According to harmonic transition-state theory on RPBE//rev-vdW-DF2, dissociation of adsorbed O<sub>2</sub> into 2 adsorbed O on Rh(211) precovered with 1.7 hexafluoroacetylacetonate per nm² (1.78 nm² cell, hfac: hexafluoroacetylacetonate) (remark: the layer has a lower arrangement that the search missed; the search may have missed a lower arrangement of the layer; any barrier to entering the layer is left out) has a log10 of the reaction probability per collision from the gas (300 °C, if the layer doesn't block it) of 0.0.
According to harmonic transition-state theory on RPBE//rev-vdW-DF2, the reaction SiH<sub>3</sub>Cl* → SiH<sub>3</sub>* + Cl* on Si-terminated CoSi<sub>2</sub>(111) precovered with 3.4 acac per nm² (1.49 nm² cell, acac: acetylacetonate) (remark: the layer has a lower arrangement that the search missed; the surface itself rearranges; the layer rearranges into a higher form than its reference, and a lower one may exist; only an estimate, as no saddle converged) has a log10 of the reaction probability per collision from the gas (300 °C, if the layer doesn't block it) of -19.1.
At the harmonic transition-state theory on RPBE//rev-vdW-DF2 level, the reaction HI* → H* + I* on Ir(111) precovered with 13.6 F per nm² (1.03 nm² cell) (remark: any barrier to entering the layer is left out) shows a log10 of the reaction probability per collision from the gas (300 °C, if the layer doesn't block it) of -1.0.
At the harmonic transition-state theory on rev-vdW-DF2 level, bond scission in MoO<sub>2</sub>Br<sub>2</sub>* giving MoO<sub>2</sub>Br* + Br* on Si-terminated tetragonal MoSi<sub>2</sub>(112) after adsorption of an additional 16.9 Si atoms nm⁻² (A = 1.24 nm²) (remark: this method missed its lab check on clean surfaces' barriers; the layer has a lower arrangement that the search missed; the surface itself rearranges; counts from the reactant's rearranged layer; the top may be too high, as its layer is in a higher form than the reactant's; may be too fast, as any rise to the separated fragments isn't counted) shows a log10 of the reaction probability per collision from the gas (300 °C) of 0.0.
According to harmonic transition-state theory on RPBE//rev-vdW-DF2, the reaction MoH2Cp2* → MoH2(cyclo[CCHCHCHCH])(Cp)* + H* on Mo(321) precovered with 10.8 NH per nm² (A = 1.67 nm²) (remark: may be too fast, as any rise to the separated fragments isn't counted) has a log10 of the reaction probability per collision from the gas (300 °C, if the layer doesn't block it) of -31.1.
At the harmonic transition-state theory on rev-vdW-DF2 level, the reaction H2O* → OH* + H* on Ru/Si-terminated CsCl-type RuSi(110) precovered with 13.4 O per nm² (0.97 nm² cell) (remark: this method missed its lab check on clean surfaces' barriers; the layer has a lower arrangement that the search missed; the surface itself rearranges; the layer rearranges into a higher form than its reference, and a lower one may exist; may include a further rebuilding of the surface; any barrier to entering the layer is left out) shows a log10 of the reaction probability per collision from the gas (300 °C, if the layer doesn't block it) of -4.3.
At the harmonic transition-state theory on rev-vdW-DF2 level, the reaction NiCp(NO)* → Ni(NO)* + (Cp)* on Ni/Si-terminated NiSi(111) precovered with 2.6 N(CH3)2 per nm² (A = 1.16 nm²) (remark: this method missed its lab check on clean surfaces' barriers; the layer rearranges into a higher form than its reference, and a lower one may exist; the path may rise further; only an estimate, as no saddle converged; may be too fast, as any rise to the separated fragments isn't counted) shows a log10 of the reaction probability per collision from the gas (300 °C, if the layer doesn't block it) of -0.8.
At the harmonic transition-state theory on optB88-vdW//rev-vdW-DF2 level, the loss of one H atom from adsorbed N<sub>2</sub>H<sub>4</sub> to the Ru(0001) surface, leaving NH<sub>2</sub>NH* and H*, at a chlorine precoverage of 5.9 atoms per nm² (A = 1.02 nm²) (remark: the same calculation in rev-vdW-DF2 missed its lab check on clean surfaces' barriers; any barrier to entering the layer is left out) shows a log10 of the reaction probability per collision from the gas (300 °C, if the layer doesn't block it) of 0.0.
According to harmonic transition-state theory on RPBE//rev-vdW-DF2, AlI<sub>3</sub>* → AlI<sub>2</sub>* + I* over Al-terminated Al<sub>3</sub>Ti(110) in the presence of 8.6 CH<sub>3</sub> per nm² (A = 1.4 nm²) (remark: the layer has a lower arrangement that the search missed; the layer is metastable; only an estimate, as no saddle converged; may be too fast, as any rise to the separated fragments isn't counted) has a log10 of the reaction probability per collision from the gas (300 °C, if the layer doesn't block it) of -43.3.
According to harmonic transition-state theory on rev-vdW-DF2, Al(CH<sub>3</sub>)<sub>2</sub>Cl(ads) → Al(CH<sub>3</sub>)Cl(ads) + CH<sub>3</sub>(ads) on the Al-terminated (100) surface of RuAl at a PF<sub>3</sub> precoverage of 1.9 nm⁻² (A = 1.07 nm²) (remark: this method missed its lab check on clean surfaces' barriers; the surface itself rearranges; may be too fast, as any rise to the separated fragments isn't counted) has a log10 of the reaction probability per collision from the gas (300 °C, if the layer doesn't block it) of 0.0.
According to harmonic transition-state theory on rev-vdW-DF2, the reaction SiH3CH3* → CH3* + SiH3* on Si-terminated Mo3Si(110) precovered with 7.4 CH3 per nm² (A = 1.35 nm²) (remark: this method missed its lab check on clean surfaces' barriers; the layer has a lower arrangement that the search missed; the layer rearranges into a higher form than its reference, and a lower one may exist) has a log10 of the reaction probability per collision from the gas (300 °C, if the layer doesn't block it) of -10.0.
At the harmonic transition-state theory on r2SCAN+rVV10//rev-vdW-DF2 level, the reaction Sc(acac)3* → Sc(acac)2* + acac* on Al/Sc-terminated Al3Sc(111) precovered with 15.3 Al per nm² (2.03 nm² cell, acac: acetylacetonate) (remark: the same calculation in rev-vdW-DF2 missed its lab check on clean surfaces' barriers; the barrier may be far too high, as the path may not begin at the reactant's lowest pose; the surface itself rearranges; DFT didn't follow the whole path; may be too fast, as any rise to the separated fragments isn't counted) shows a log10 of the reaction probability per collision from the gas (300 °C) of 0.0.
According to harmonic transition-state theory on optB88-vdW//rev-vdW-DF2, the reaction Al(CH3)2Cl* → Al(CH3)Cl* + CH3* on Al-terminated θ-CuAl2(001) precovered with 2.2 Me-amd per nm² (1.83 nm² cell, Me-amd: N,N'-dimethylacetamidinate) (remark: the same calculation in rev-vdW-DF2 missed its lab check on clean surfaces' barriers; the layer has a lower arrangement that the search missed; the barrier may be too high, as the path starts above the reactants' lowest state; counts from the reactant's rearranged layer; the top may be too high, as its layer is in a higher form than the reactant's; may be too fast, as any rise to the separated fragments isn't counted) has a log10 of the reaction probability per collision from the gas (300 °C, if the layer doesn't block it) of -1.3.
According to harmonic transition-state theory on rev-vdW-DF2, the reaction PtF6* → PtF5* + F* on Si-terminated PtSi(011) (axes b < a < c) precovered with 5.1 F per nm² (A = 1.58 nm²) (remark: this method missed its lab check on clean surfaces' barriers; the barrier may be too high, as the path starts above the reactants' lowest state; the surface itself rearranges; the layer rearranges into a higher form than its reference, and a lower one may exist; a lower path, on which other bonds change too, may exist; any barrier to entering the layer is left out; may be too fast, as any rise to the separated fragments isn't counted; further bonds break past the saddle) has a log10 of the reaction probability per collision from the gas (300 °C, if the layer doesn't block it) of 0.0.
At the harmonic transition-state theory on r2SCAN+rVV10//rev-vdW-DF2 level, Si<sub>2</sub>H<sub>6</sub>* → SiH<sub>3</sub>SiH<sub>2</sub>* + H* on the Si-terminated tetragonal WSi<sub>2</sub>(112) surface with 9.6 CO/nm² preadsorbed (A = 1.24 nm²) (remark: the same calculation in rev-vdW-DF2 missed its lab check on clean surfaces' barriers; the layer has a lower arrangement that the search missed; the surface itself rearranges; counts from the reactant's rearranged layer; the search may have missed a lower arrangement of the layer; may include a further rebuilding of the surface; the layer is metastable) shows a log10 of the reaction probability per collision from the gas (300 °C, if the layer doesn't block it) of -18.5.
According to harmonic transition-state theory on optB88-vdW//rev-vdW-DF2, the reaction Ti(N(CH3)2)2Cl2* → Ti(N(CH3)2)2Cl* + Cl* on Si-terminated C54-TiSi2(111) precovered with 13.9 H per nm² (1.36 nm² cell) (remark: the same calculation in rev-vdW-DF2 missed its lab check on clean surfaces' barriers; the surface itself rearranges; may include a further rebuilding of the surface; any barrier to entering the layer is left out; may be too fast, as any rise to the separated fragments isn't counted) has a log10 of the reaction probability per collision from the gas (300 °C, if the layer doesn't block it) of -7.5.